Computed values

compound  symmetry  system  method  result
fergusonite LuNbO4  C2/c  Ge substituting for Nb, 1 in 4  hybrid DFT (HSE06)  theoretical maximum bandgap in the neighbourhood of the Fermi energy 4.543 eV; theoretical HOMO-LUMO gap 0.082 eV; net spin magnetisation per cell 1 Bohr magnetons; largest on-site spin moment 0.262 Bohr magnetons
InAlPSb  Cc  (010) surface, 12.7 Å film  hybrid DFT (HSE06)  theoretical electronic band gap 1.55 eV
PtGdSi(110) slab  No. 109  film thickness 4.3 Å  HISS  theoretical electronic band gap 0.00 eV
Zn₂Cu₃Mg  -  (101̄0)-oriented film, approximately 11 Å thick  DFT (r2SCAN)  vacuum work function 4.28 eV